When SiGeC2 (Cm) is calculated with r²SCAN, the harmonic average of the effective mass of holes over crystal directions is 0.549 m₀ and the mixing energy relative to SiC and GeC in the P63mc structure is 6.707 meV atom⁻¹.
We ran HISS on a (101̄0)-oriented Pd₂YSi surface (P6₃/mmc, hexagonal) (11.0 Å film) (remark: doubtful) and found that its density of states within about 0.2 eV of the Fermi energy is 0.391 states/eV per atom.